Simulation summary

Q: What does r²SCAN give for scheelite scandium orthophosphate?
A: The high-frequency dielectric constant ε∞ (r2SCAN) is 3.92.